Crystal; Space group; Theory; Plasma energy [eV]; rms Fermi velocity ⟨v_F²⟩^(1/2) [×10⁵ m/s]; Interconnect figure of merit ρλ [×10⁻¹⁶ Ω m²]; Lowest Drude plasma frequency [eV]; Maximum Drude plasma frequency [eV]; ρλ product along the best axis [×10⁻¹⁶ Ω m²]
CaScNi2Ge2; P-3m1; r2SCAN; 3.92; 4.40; 15.8; 2.42; 4.48; 13.1